mBJ predicts that Na$_2$GeO$_3$ (Cmc2$_1$, no. 36) (at 5 GPa) has a computed bandgap energy of 6.16 eV.